First-principles data

When Ti adatom on a free-standing 1H-MoTe2 monolayer with a V_Te2 column vacancy (top and bottom Te of the same column missing) (at the first-order saddle point of the penetration path) is calculated with r2SCAN+rVV10, the deformation energy of the sheet is 2.76 eV.
We ran r2SCAN+rVV10 on single Pb atom on a freestanding h-BN sheet, one layer thick, with a divacancy (at the first-order saddle point of the penetration path) and found that its deformation energy of the sheet is 2.93 eV.
When single Al adatom on a free-standing pristine 1H-MoTe2 monolayer (at the first-order saddle point of the penetration path) is calculated with r2SCAN+rVV10, the deformation energy of the sheet is 2.97 eV.
When one W atom on free-standing single-layer trigonal-prismatic (1H) MoS2 with one top-face S vacancy, at 6% biaxial tensile strain (at the first-order saddle point of the penetration path) is calculated with r2SCAN+rVV10, the deformation energy of the sheet is 2.26 eV.
When Ta adatom on a free-standing 1H-TaS2 monolayer with a V_S2 column vacancy (top and bottom S of the same column missing) (at the first-order saddle point of the penetration path) is calculated with rev-vdW-DF2, the deformation energy of the sheet is 2.83 eV.
We ran r2SCAN+rVV10 on single Sn adatom on a free-standing pristine 1H-MoS2 monolayer (at the first-order saddle point of the penetration path) and found that its deformation energy of the sheet is 8.24 eV.
We ran r2SCAN+rVV10 on one Sn atom on free-standing monolayer 1T-SnS2 with one S vacancy in the upper face (at the transition state for passing through) and found that its deformation energy of the sheet is 3.57 eV.
We ran r2SCAN+rVV10 on one Ta atom on free-standing pristine monolayer 1H-WS2 (at the transition state for passing through) and found that its deformation energy of the sheet is 8.86 eV.